Task: estimate the r²SCAN result for Hf3Nb4C3N4 [Cm] (-1% axial strain in the [010] direction).
Answer: longest center-to-vertex distance in the N coordination polyhedron 2.347 Å and average lateral strain 0.232 %

Task: estimate the GGA-PBEsol result for Cr2MoCN2 [Amm2] (at p = 6 GPa).
Answer: longest center-to-vertex distance in the N coordination polyhedron 2.102 Å and relative volume change -1.547 %

Task: estimate the GGA-PBE result for NbVN2 [Pmma] (+1.5% equibiaxial strain in (010)).
Answer: longest center-to-vertex distance in the N coordination polyhedron 2.188 Å and strain along the (010) plane normal -0.838 %

Q: What does r²SCAN give for ZrTi5N6 [C2/m] (+1% equibiaxial strain in (001))?
A: The longest center-to-vertex distance in the N coordination polyhedron is 2.217 Å and the strain along the (001) plane normal is -0.718 %.